Computed values

When oxygen vacancy in 4:1:1 amorphous In-Sn-Zn oxide (In:Sn:Zn cation ratio) (averaged over sites) is calculated with HSE06 (remark: a learned potential made the glass; probably too shallow; leaves out levels buried in the valence band, so may be too shallow; some of its traps are shallow in r2SCAN, and may ionise in a larger cell), the occupied Kohn–Sham defect level relative to the CBM, q = 0 is -0.76 eV.
We ran HISS on an H-occupied O vacancy in amorphous In-Ti oxide with In:Ti = 5:1 (averaged over sites) (remark: a learned potential made the glass; not checked against measurements; leaves out levels buried in the valence band, so may be too shallow; some of its traps are shallow in r2SCAN, and may ionise in a larger cell) and found that its occupied Kohn–Sham defect level relative to the CBM, q = -1 is -1.53 eV.
We ran HSE06 on an H-occupied O vacancy in amorphous In-Ge oxide with In:Ge = 5:1 (averaged over 3 sites with In2Ge1 surroundings) (remark: a learned potential made the glass; not checked against measurements; leaves out levels buried in the valence band; some of its traps are shallow in r2SCAN, and may ionise in a larger cell) and found that its occupied Kohn–Sham defect level relative to the CBM, q = -1 is -0.99 eV.